First-principles data

3C-SiC (F-43m) with Ga on 3.12% of the Si sites (1.5×10²¹ cm⁻³), periodic array of neutral dopants, at the undoped r2SCAN lattice, no spin-orbit coupling
functional: HSE06 on r2SCAN geometries
remark: not checked against measurements
ΔE_VBM (doped minus undoped, host cores aligned): 0.172 eV
remaining spectral weight at the top of the valence band: 88 %
Ga character at the top of the valence band: 4.6 %
CBM energy of the doped crystal relative to the pristine CBM, after alignment at the host cores: 0.106 eV
retained spectral weight at the conduction band minimum (CBM): 98 %
percentage contribution of gallium to the conduction band minimum (CBM): 2.1 %

In-doped SiGe (F-43m, 8.7×10²⁰ cm⁻³, 3.7% of Ge sites substituted), ordered alloy, neutral dopants in a periodic supercell, undoped r2SCAN lattice parameters, without SOC
functional: LAK on r2SCAN geometries
remark: not checked against measurements
ΔE_VBM (doped minus undoped, host cores aligned): 0.239 eV
remaining spectral weight at the top of the valence band: 81 %
In character at the top of the valence band: 9.4 %
CBM energy of the doped crystal relative to the pristine CBM, after alignment at the host cores: 0.064 eV
retained spectral weight at the conduction band minimum (CBM): 97 %
percentage contribution of indium to the conduction band minimum (CBM): 1.5 %

Se-site-doped 2H-MoSe₂ (P63/mmc) with an atomic ratio Br/(Se + Br) of 1.56% (5.0×10²⁰ cm⁻³), ordered uncharged dopants in a bulk layered crystal, r2SCAN+rVV10-optimized lattice of the undoped material, spin-orbit effects ignored
functional: LAK on r2SCAN+rVV10 geometries
remark: not checked against measurements
ΔE_VBM (doped minus undoped, host cores aligned): -0.021 eV
remaining spectral weight at the top of the valence band: 99 %
Br character at the top of the valence band: 0.1 %
CBM energy of the doped crystal relative to the pristine CBM, after alignment at the host cores: -0.086 eV
retained spectral weight at the conduction band minimum (CBM): 55 %
percentage contribution of bromine to the conduction band minimum (CBM): 2.8 %

Mo-site-doped 2H-MoSe₂ (P63/mmc) with an atomic ratio Nb/(Mo + Nb) of 2% (3.2×10²⁰ cm⁻³), ordered uncharged dopants in a bulk layered crystal, r2SCAN+rVV10-optimized lattice of the undoped material, spin-orbit effects ignored
functional: r2SCAN on r2SCAN+rVV10 geometries
remark: not checked against measurements
ΔE_VBM (doped minus undoped, host cores aligned): 0.037 eV
remaining spectral weight at the top of the valence band: 97 %
Nb character at the top of the valence band: 2.1 %
CBM energy of the doped crystal relative to the pristine CBM, after alignment at the host cores: 0.017 eV
retained spectral weight at the conduction band minimum (CBM): 99 %
percentage contribution of niobium to the conduction band minimum (CBM): 0.3 %

heavily B-doped diamond (Fd-3m, doping concentration 2.8 × 10²¹ cm⁻³, 1.56% of C lattice sites), periodic charge-neutral doping, pristine r2SCAN lattice constants, SOC not included
functional: TASK on r2SCAN geometries
remark: not checked against measurements
ΔE_VBM (doped minus undoped, host cores aligned): 0.248 eV
remaining spectral weight at the top of the valence band: 96 %
B character at the top of the valence band: 3.7 %
CBM energy of the doped crystal relative to the pristine CBM, after alignment at the host cores: 0.129 eV
retained spectral weight at the conduction band minimum (CBM): 98 %
percentage contribution of boron to the conduction band minimum (CBM): 0.8 %

SnO₂ (tetragonal, P42/mnm) with 2.08% Se occupancy of the O site (1.1×10²¹ cm⁻³), periodic array of neutral dopants, at the undoped r2SCAN lattice, site symmetry m, no spin-orbit coupling
functional: HSE06 on r2SCAN geometries
remark: not checked against measurements; another form is close in energy, and other methods may prefer it
ΔE_VBM (doped minus undoped, host cores aligned): -0.074 eV
remaining spectral weight at the top of the valence band: 87 %
Se character at the top of the valence band: 0.8 %
CBM energy of the doped crystal relative to the pristine CBM, after alignment at the host cores: 0.117 eV
retained spectral weight at the conduction band minimum (CBM): 96 %
percentage contribution of selenium to the conduction band minimum (CBM): 2.0 %

Ge (Fd-3m) doped with 1.85 at.% substitutional As (8.1×10²⁰ cm⁻³), neutral dopants on a regular lattice, r2SCAN cell of the dopant-free crystal, SOC off, L valley used for the CBM
functional: HSE06 on r2SCAN geometries
remark: not checked against measurements
ΔE_VBM (doped minus undoped, host cores aligned): -0.071 eV
remaining spectral weight at the top of the valence band: 99 %
As character at the top of the valence band: 1.4 %
CBM energy of the doped crystal relative to the pristine CBM, after alignment at the host cores: -0.159 eV
retained spectral weight at the conduction band minimum (CBM): 91 %
percentage contribution of arsenic to the conduction band minimum (CBM): 5.1 %

β-Ga2O3 (C2/m) with Sn on 8.33% of the Ga sites (3.2×10²¹ cm⁻³), periodic array of neutral dopants, site beside 6 O, at the undoped r2SCAN lattice, site symmetry m, no spin-orbit coupling
functional: TASK on r2SCAN geometries
remark: not checked against measurements
ΔE_VBM (doped minus undoped, host cores aligned): -0.125 eV
remaining spectral weight at the top of the valence band: 95 %
Sn character at the top of the valence band: 0.2 %
CBM energy of the doped crystal relative to the pristine CBM, after alignment at the host cores: -0.378 eV
retained spectral weight at the conduction band minimum (CBM): 97 %
percentage contribution of tin to the conduction band minimum (CBM): 10 %

Si₃Ge in the P-4m2 structure with 4.17% In occupancy of the Si sublattice (1.5×10²¹ cm⁻³), ordered alloy, periodic array of neutral dopants, site beside 2 Si and 2 Ge, at the undoped r2SCAN lattice, site symmetry mm2, no spin-orbit coupling
functional: r²SCAN
remark: not checked against measurements; another form is close in energy, and other methods may prefer it
ΔE_VBM (doped minus undoped, host cores aligned): 0.281 eV
remaining spectral weight at the top of the valence band: 84 %
In character at the top of the valence band: 9.2 %
CBM energy of the doped crystal relative to the pristine CBM, after alignment at the host cores: 0.084 eV
retained spectral weight at the conduction band minimum (CBM): 97 %
percentage contribution of indium to the conduction band minimum (CBM): 2.4 %

ZnO (hexagonal, P63mc) with 6.25% Y occupancy on the Zn site (2.6×10²¹ cm⁻³), periodic charge-neutral doping, pristine r2SCAN lattice constants, SOC not included
functional: HSE06 on r2SCAN geometries
remark: not checked against measurements
ΔE_VBM (doped minus undoped, host cores aligned): -0.019 eV
remaining spectral weight at the top of the valence band: 78 %
Y character at the top of the valence band: 0.2 %
CBM energy of the doped crystal relative to the pristine CBM, after alignment at the host cores: -0.235 eV
retained spectral weight at the conduction band minimum (CBM): 93 %
percentage contribution of yttrium to the conduction band minimum (CBM): 3.9 %

Si₃Ge (P-4m2) doped with indium to 3.8×10²⁰ cm⁻³ (1.04% of the silicon sites), ordered alloy, periodic array of neutral dopants, site beside 2 Si and 2 Ge, at the undoped r2SCAN lattice, site symmetry mm2, no spin-orbit coupling
functional: TASK on r2SCAN geometries
remark: not checked against measurements; another form is close in energy, and other methods may prefer it
ΔE_VBM (doped minus undoped, host cores aligned): 0.132 eV
remaining spectral weight at the top of the valence band: 85 %
In character at the top of the valence band: 5.4 %
CBM energy of the doped crystal relative to the pristine CBM, after alignment at the host cores: 0.023 eV
retained spectral weight at the conduction band minimum (CBM): 98 %
percentage contribution of indium to the conduction band minimum (CBM): 0.4 %

SnO2 (P42/mnm) with Ce on 6.25% of the Sn sites (1.7×10²¹ cm⁻³), periodic array of neutral dopants, at the undoped r2SCAN lattice, no spin-orbit coupling
functional: HSE06 on r2SCAN geometries
remark: not checked against measurements
ΔE_VBM (doped minus undoped, host cores aligned): -0.007 eV
remaining spectral weight at the top of the valence band: 98 %
Ce character at the top of the valence band: 0.0 %
CBM energy of the doped crystal relative to the pristine CBM, after alignment at the host cores: 0.370 eV
retained spectral weight at the conduction band minimum (CBM): 86 %
percentage contribution of cerium to the conduction band minimum (CBM): 0.5 %

Si (Fd-3m) doped with 0.781 at.% substitutional Bi (3.9×10²⁰ cm⁻³), periodic charge-neutral doping, pristine r2SCAN lattice constants, SOC not included
functional: TASK on r2SCAN geometries
remark: not checked against measurements
ΔE_VBM (doped minus undoped, host cores aligned): -0.014 eV
remaining spectral weight at the top of the valence band: 99 %
Bi character at the top of the valence band: 1.6 %
CBM energy of the doped crystal relative to the pristine CBM, after alignment at the host cores: -0.061 eV
retained spectral weight at the conduction band minimum (CBM): 90 %
percentage contribution of bismuth to the conduction band minimum (CBM): 4.3 %

ZnO:Se (P6_3mc, N_Se = 5.9×10²⁰ cm⁻³, substitutional on 1.39% of the O sublattice), periodic charge-neutral doping, pristine r2SCAN lattice constants, SOC not included
functional: LAK on r2SCAN geometries
remark: not checked against measurements
ΔE_VBM (doped minus undoped, host cores aligned): 0.037 eV
remaining spectral weight at the top of the valence band: 93 %
Se character at the top of the valence band: 8.2 %
CBM energy of the doped crystal relative to the pristine CBM, after alignment at the host cores: 0.054 eV
retained spectral weight at the conduction band minimum (CBM): 98 %
percentage contribution of selenium to the conduction band minimum (CBM): 0.7 %

Si₃Ge (P-4m2) doped with arsenic to 7.5×10²⁰ cm⁻³ (2.08% of the silicon sites), ordered alloy, periodic array of neutral dopants, site beside 2 Si and 2 Ge, at the undoped r2SCAN lattice, site symmetry mm2, no spin-orbit coupling
functional: r²SCAN
remark: not checked against measurements; another form is close in energy, and other methods may prefer it
ΔE_VBM (doped minus undoped, host cores aligned): -0.053 eV
remaining spectral weight at the top of the valence band: 99 %
As character at the top of the valence band: 1.6 %
CBM energy of the doped crystal relative to the pristine CBM, after alignment at the host cores: -0.038 eV
retained spectral weight at the conduction band minimum (CBM): 99 %
percentage contribution of arsenic to the conduction band minimum (CBM): 1.9 %

Be-doped InAs (F-43m, 6.6×10²⁰ cm⁻³, 3.7% of In sites substituted), periodically arranged neutral impurities, cell dimensions from r2SCAN+rVV10 for the undoped crystal, no spin-orbit interaction
functional: HSE06 on r2SCAN geometries
remark: not checked against measurements
ΔE_VBM (doped minus undoped, host cores aligned): 0.057 eV
remaining spectral weight at the top of the valence band: 98 %
Be character at the top of the valence band: 0.3 %
CBM energy of the doped crystal relative to the pristine CBM, after alignment at the host cores: 0.074 eV
retained spectral weight at the conduction band minimum (CBM): 100 %
percentage contribution of beryllium to the conduction band minimum (CBM): 1.2 %

GaN (hexagonal, P63mc) with 2.78% Mg occupancy on the Ga site (1.2×10²¹ cm⁻³), periodic charge-neutral doping, pristine r2SCAN lattice constants, SOC not included
functional: LAK on r2SCAN geometries
remark: not checked against measurements
ΔE_VBM (doped minus undoped, host cores aligned): 0.063 eV
remaining spectral weight at the top of the valence band: 93 %
Mg character at the top of the valence band: 0.5 %
CBM energy of the doped crystal relative to the pristine CBM, after alignment at the host cores: 0.095 eV
retained spectral weight at the conduction band minimum (CBM): 99 %
percentage contribution of magnesium to the conduction band minimum (CBM): 0.2 %

Sn-doped Ge (Fd-3m, 3.12 at.% substitutional Sn, 1.4×10²¹ cm⁻³), neutral dopants on a regular lattice, r2SCAN cell of the dopant-free crystal, SOC off, L valley used for the CBM
functional: HSE06 on r2SCAN geometries
remark: not checked against measurements
ΔE_VBM (doped minus undoped, host cores aligned): 0.037 eV
remaining spectral weight at the top of the valence band: 98 %
Sn character at the top of the valence band: 4.5 %
CBM energy of the doped crystal relative to the pristine CBM, after alignment at the host cores: 0.038 eV
retained spectral weight at the conduction band minimum (CBM): 97 %
percentage contribution of tin to the conduction band minimum (CBM): 2.4 %

InGaZnO4 (R3m) with H on 2.78% of the O sites (1.4×10²¹ cm⁻³), crystal with Ga and Zn in separate layers, periodic array of neutral dopants, site beside 1 Ga and 3 Zn, at the undoped r2SCAN lattice, site symmetry m, no spin-orbit coupling
functional: LAK on r2SCAN geometries
remark: not checked against measurements
ΔE_VBM (doped minus undoped, host cores aligned): -0.128 eV
remaining spectral weight at the top of the valence band: 79 %
H character at the top of the valence band: 0.0 %
CBM energy of the doped crystal relative to the pristine CBM, after alignment at the host cores: 0.174 eV
retained spectral weight at the conduction band minimum (CBM): 92 %
percentage contribution of hydrogen to the conduction band minimum (CBM): 2.1 %

ZnO (P63mc) with Sb on 2.08% of the Zn sites (8.8×10²⁰ cm⁻³), periodic array of neutral dopants, at the undoped r2SCAN lattice, site symmetry 3m, no spin-orbit coupling
functional: r²SCAN
remark: not checked against measurements; another form is close in energy, and other methods may prefer it
ΔE_VBM (doped minus undoped, host cores aligned): 0.024 eV
remaining spectral weight at the top of the valence band: 84 %
Sb character at the top of the valence band: 0.0 %
CBM energy of the doped crystal relative to the pristine CBM, after alignment at the host cores: 0.333 eV
retained spectral weight at the conduction band minimum (CBM): 71 %
percentage contribution of antimony to the conduction band minimum (CBM): 9.4 %

Sn-doped SiGe (F-43m, 3.7×10²⁰ cm⁻³, 1.56% of Si sites substituted), ordered alloy, neutral dopants in a periodic supercell, undoped r2SCAN lattice parameters, without SOC
functional: r²SCAN
remark: not checked against measurements
ΔE_VBM (doped minus undoped, host cores aligned): 0.018 eV
remaining spectral weight at the top of the valence band: 99 %
Sn character at the top of the valence band: 1.8 %
CBM energy of the doped crystal relative to the pristine CBM, after alignment at the host cores: 0.001 eV
retained spectral weight at the conduction band minimum (CBM): 99 %
percentage contribution of tin to the conduction band minimum (CBM): 0.9 %

InGaZnO4 (R3m) with Ti on 11.1% of the Zn sites (1.4×10²¹ cm⁻³), crystal with Ga and Zn in separate layers, periodic array of neutral dopants, at the undoped r2SCAN lattice, no spin-orbit coupling
functional: TASK on r2SCAN geometries
remark: not checked against measurements
ΔE_VBM (doped minus undoped, host cores aligned): -0.176 eV
remaining spectral weight at the top of the valence band: 74 %
Ti character at the top of the valence band: 0.6 %
valence-band-edge spin splitting ΔE_v (minority − majority): 0.004 eV
CBM energy of the doped crystal relative to the pristine CBM, after alignment at the host cores: -0.033 eV
retained spectral weight at the conduction band minimum (CBM): 98 %

Bi-doped InP (F-43m, 3.1×10²⁰ cm⁻³, 1.56% of P sites substituted), periodically arranged neutral impurities, cell dimensions from r2SCAN+rVV10 for the undoped crystal, no spin-orbit interaction
functional: r²SCAN
remark: not checked against measurements
ΔE_VBM (doped minus undoped, host cores aligned): 0.077 eV
remaining spectral weight at the top of the valence band: 86 %
Bi character at the top of the valence band: 7.9 %
CBM energy of the doped crystal relative to the pristine CBM, after alignment at the host cores: 0.007 eV
retained spectral weight at the conduction band minimum (CBM): 99 %
percentage contribution of bismuth to the conduction band minimum (CBM): 0.4 %

Si (Fd-3m) doped with 0.463 at.% substitutional Ga (2.3×10²⁰ cm⁻³), periodic charge-neutral doping, pristine r2SCAN lattice constants, SOC not included
functional: TASK on r2SCAN geometries
remark: not checked against measurements
ΔE_VBM (doped minus undoped, host cores aligned): 0.057 eV
remaining spectral weight at the top of the valence band: 95 %
Ga character at the top of the valence band: 2.4 %
CBM energy of the doped crystal relative to the pristine CBM, after alignment at the host cores: 0.019 eV
retained spectral weight at the conduction band minimum (CBM): 99 %
percentage contribution of gallium to the conduction band minimum (CBM): 0.3 %

Ge (Fd-3m) doped with 1.56 at.% substitutional Si (6.8×10²⁰ cm⁻³), neutral dopants on a regular lattice, r2SCAN cell of the dopant-free crystal, SOC off, L valley used for the CBM
functional: r²SCAN
remark: not checked against measurements
ΔE_VBM (doped minus undoped, host cores aligned): -0.010 eV
remaining spectral weight at the top of the valence band: 100 %
Si character at the top of the valence band: 0.9 %
CBM energy of the doped crystal relative to the pristine CBM, after alignment at the host cores: 0.003 eV
retained spectral weight at the conduction band minimum (CBM): 100 %
percentage contribution of silicon to the conduction band minimum (CBM): 1.5 %

InGaZnO₄:W (R3m, 11.1% substitution on the In site, [W] = 1.4×10²¹ cm⁻³), gallium and zinc occupying different crystal layers, neutral dopant superlattice, r2SCAN cell parameters of the undoped host, site symmetry m (C_s), SOC excluded
functional: r²SCAN
remark: not checked against measurements; its carriers are neither clearly free nor bound
ΔE_VBM (doped minus undoped, host cores aligned): -0.002 eV
remaining spectral weight at the top of the valence band: 99 %
W character at the top of the valence band: 0.1 %
valence-band-edge spin splitting ΔE_v (minority − majority): 0.002 eV
CBM energy of the doped crystal relative to the pristine CBM, after alignment at the host cores: 0.030 eV
retained spectral weight at the conduction band minimum (CBM): 90 %

ZnO (hexagonal, P63mc) with 2.78% Sn occupancy on the Zn site (1.2×10²¹ cm⁻³), periodic charge-neutral doping, pristine r2SCAN lattice constants, SOC not included
functional: r²SCAN
remark: not checked against measurements
ΔE_VBM (doped minus undoped, host cores aligned): -0.011 eV
remaining spectral weight at the top of the valence band: 93 %
Sn character at the top of the valence band: 0.1 %

Si₃Ge (P-4m2) doped with arsenic to 3.8×10²⁰ cm⁻³ (3.12% of the germanium sites), ordered alloy, neutral dopants in a periodic supercell, undoped r2SCAN lattice parameters, without SOC
functional: HSE06 on r2SCAN geometries
remark: not checked against measurements
ΔE_VBM (doped minus undoped, host cores aligned): -0.025 eV
remaining spectral weight at the top of the valence band: 99 %
As character at the top of the valence band: 0.6 %
CBM energy of the doped crystal relative to the pristine CBM, after alignment at the host cores: -0.110 eV
retained spectral weight at the conduction band minimum (CBM): 90 %
percentage contribution of arsenic to the conduction band minimum (CBM): 6.0 %

In2O3 (Ia-3) with Ga on 1.56% of the In sites (4.8×10²⁰ cm⁻³), periodic array of neutral dopants, site beside 6 O, at the undoped r2SCAN lattice, site symmetry -3, no spin-orbit coupling
functional: TASK on r2SCAN geometries
remark: not checked against measurements; another form is close in energy, and other methods may prefer it
ΔE_VBM (doped minus undoped, host cores aligned): 0.008 eV
remaining spectral weight at the top of the valence band: 99 %
Ga character at the top of the valence band: 0.1 %
CBM energy of the doped crystal relative to the pristine CBM, after alignment at the host cores: -0.006 eV
retained spectral weight at the conduction band minimum (CBM): 100 %
percentage contribution of gallium to the conduction band minimum (CBM): 0.9 %

Br-substituted β-Ga₂O₃ (C2/m, Br on O sites, Br/(Br+O) = 2.78 at.%, 1.6×10²¹ cm⁻³), periodic array of neutral dopants, site beside 3 Ga (1 of them tetrahedral), at the undoped r2SCAN lattice, no spin-orbit coupling
functional: HSE06 on r2SCAN geometries
remark: not checked against measurements; forms that distort the whole host were lower
ΔE_VBM (doped minus undoped, host cores aligned): 0.163 eV
remaining spectral weight at the top of the valence band: 63 %
Br character at the top of the valence band: 19 %
CBM energy of the doped crystal relative to the pristine CBM, after alignment at the host cores: -0.162 eV
retained spectral weight at the conduction band minimum (CBM): 96 %
percentage contribution of bromine to the conduction band minimum (CBM): 1.2 %

3C polytype of SiC (F-43m) with boron substituting for 3.12% of the carbon at a dopant density of 1.5×10²¹ cm⁻³, periodic charge-neutral doping, pristine r2SCAN lattice constants, SOC not included
functional: r²SCAN
remark: not checked against measurements
ΔE_VBM (doped minus undoped, host cores aligned): 0.295 eV
remaining spectral weight at the top of the valence band: 72 %
B character at the top of the valence band: 14 %
valence-band-edge spin splitting ΔE_v (minority − majority): 0.049 eV
CBM energy of the doped crystal relative to the pristine CBM, after alignment at the host cores: 0.075 eV
retained spectral weight at the conduction band minimum (CBM): 99 %

Si₃Ge (P-4m2) doped with arsenic to 2.5×10²⁰ cm⁻³ (2.08% of the germanium sites), ordered alloy, neutral dopants in a periodic supercell, undoped r2SCAN lattice parameters, without SOC
functional: TASK on r2SCAN geometries
remark: not checked against measurements
ΔE_VBM (doped minus undoped, host cores aligned): -0.017 eV
remaining spectral weight at the top of the valence band: 99 %
As character at the top of the valence band: 0.4 %
CBM energy of the doped crystal relative to the pristine CBM, after alignment at the host cores: -0.067 eV
retained spectral weight at the conduction band minimum (CBM): 96 %
percentage contribution of arsenic to the conduction band minimum (CBM): 2.7 %